First-principles data

Crystal	Symmetry	Case	Method	Remark	Substitution energy [eV]
Sn2AsTe	R3m, #160	Ge on the As site, 1 out of 7	SG4	doubtful: it includes the strain energy of another functional's geometry	0.1
MgYZn	P31m, #157	Cd on the Mg site, 1 out of 9	DFT (r2SCAN)	-	-0.3
Rb2CuTaSe4	P-1, #2	Zn on the Cu site, 1 out of 4	hybrid DFT (HSE06)	-	1.0
TaVMoRu	P4mm, #99	Ti on the Mo site, 1 out of 8	SOGGA	doubtful: it includes the strain energy of another functional's geometry	0.1
Ruddlesden-Popper Ba2ZrO4	-	Ca on the Ba site, 1 out of 10	optB88-vdW	doubtful: it includes the strain energy of another functional's geometry	0.6
Mg3Zr2Ga3	Pmmm	Ag substituting for Mg (site 1 of 3), 1 in 12	DFT (PBEsol)	-	-0.2
NbGe2	P3212, #153	Au on the Ge site, 1 out of 18	DFT (PBEsol)	-	0.9
Li2GeZrSe4	P2/m, #10	P on the Se site (next to 1 Ge, 3 Li and 2 Zr), 1 out of 16	DFT (r2SCAN)	-	1.4